According to PBE+D3(BJ), As2SeS2 [Cm, No. 8] has a crystallographic density Dx of 4.562 g/cc, a ⟨dNN⟩ of 2.428 Å, a lattice parameter a of 12.95 Å, a lattice parameter b of 3.628 Å, a lattice parameter c of 9.118 Å and a lattice parameter β (conventional cell) of 95.33 degrees.

According to PBE, TiZrSnSiO8 [P-1] has a crystallographic density Dx of 5.187 g/cc, a ⟨dNN⟩ of 1.897 Å, a lattice parameter a of 4.670 Å, a lattice parameter b of 5.534 Å, a lattice parameter c of 5.568 Å and an average distance d_avg from Sn to the 6 nearest atoms of 2.081 Å.

According to PBE, SnC2Si9 [P3] has a crystallographic density Dx of 3.139 g/cc, a ⟨dNN⟩ of 2.017 Å, a lattice parameter a of 6.322 Å, a lattice parameter c of 6.044 Å, an average distance d_avg from Sn to the 4 nearest atoms of 2.496 Å and an average distance d_avg from C to the 4 nearest atoms of 1.961 Å.

According to PBE, Na3LiBrCl3 [R3m, No. 160] has a crystallographic density Dx of 1.870 g/cc, a ⟨dNN⟩ of 2.551 Å, a lattice parameter a of 8.649 Å, a lattice parameter c of 10.78 Å, an average distance d_avg from Br to the 4 nearest atoms of 2.762 Å and an average distance d_avg from Cl to the 4 nearest atoms of 2.639 Å.